Simulation summary

rock-salt CrC, -1.6% (110) biaxial strain
functional: GGA-PBEsol
softest optical mode frequency at q = 0 (negative if unstable): 472.4 1/cm

Rb2Na2MgZn3As4 [Fmm2], at 3 gigapascals
functional: r²SCAN
softest optical mode frequency at q = 0 (negative if unstable): 77.39 1/cm

KGaSSe [R3m]
functional: rVV10
softest optical mode frequency at q = 0 (negative if unstable): 38.61 1/cm

TaNbW2C2 [P3m1]
functional: MACE-MPA-0 (machine-learned potential)
softest optical mode frequency at q = 0 (negative if unstable): 52.42 1/cm

ZrRh3B [Pm-3m]
functional: LDA
softest optical mode frequency at q = 0 (negative if unstable): 125.4 1/cm

Na2ZnPbSeS3 [Cm]
functional: GGA-PBEsol
softest optical mode frequency at q = 0 (negative if unstable): 50.25 1/cm

Mg3Sc2Au2Zn [P-4m2]
functional: GGA-PBEsol
softest optical mode frequency at q = 0 (negative if unstable): 41.78 1/cm

Ag5Sn [P-62m]
functional: GGA-PBEsol
softest optical mode frequency at q = 0 (negative if unstable): 67.48 1/cm

Y2OH4 [R-3m]
functional: HSEsol
softest optical mode frequency at q = 0 (negative if unstable): 120.7 1/cm

AgAlF6 [R-3]
functional: SevenNet-0 (machine-learned potential)
softest optical mode frequency at q = 0 (negative if unstable): 103.2 1/cm

LuMo5 [P4/mmm], -0.5% [100] uniaxial strain
functional: GGA-PBEsol
softest optical mode frequency at q = 0 (negative if unstable): 73.46 1/cm

V8Au [I4/mmm], +1% (001) biaxial strain
functional: PET-OMat-S (machine-learned potential)
softest optical mode frequency at q = 0 (negative if unstable): 102.6 1/cm